First-principles data

Calculations on ScCoZn intermetallic (Imma) with r2SCAN yield a volume magnetization μ0M of 0.30 T and an electron spin polarisation at εF of -19 %. Calculations on AlB2-type BaGa2 with r2SCAN yield a real permittivity ε′ at 633 nm of 0.76 and an imaginary part of the dielectric function at 633 nm of 5.4. With r2SCAN, we obtain for Sc3Nb2WC6 (C2/m) an average volume per atom of 12 Å³/atom. Calculations on tungsten oxytetrabromide (WOBr4) (I4) with r²SCAN+rVV10 shifted to the HSE06 gap yield a theoretical absorption edge offset above Eg of 0.00 eV, a direct-transition absorption onset at α = 10 × 10⁴ cm⁻¹ of 1.96 eV, an α at 589 nm (direct transitions only) of 17 per μm and a limiting efficiency of a 0.5-micrometre-thick solar cell based on the direct absorption spectrum of 26.8 %.